DFT results

When the N–Al complex (N_Ge–Al_Ge) in diamond-cubic germanium (at the measured lattice, charge -2, atom: Ge with 1 N at 1.91 Å and 3 Ge at 2.44 to 2.55 Å, 1.9 Å from the defect) is calculated with r²SCAN, the Bader charge of Ge (ground state) is 0.52 e and the change in the Bader charge of Ge (from the perfect crystal) is 0.52 e.